Computed values

Crystal  Symmetry  Case  Method  Remark  ΔE_sub [eV]
tetragonal PtBaK2O4  I-4m2, tetragonal  Sb-for-Pt substitution, substitution level 1/4  DFT (r2SCAN)  -  -3.57
D024 Pt3Ti  -  Sr-for-Ti substitution (site 2 of 2), substitution level 1/12  MS2  doubtful: it includes the strain energy of another functional's geometry  2.61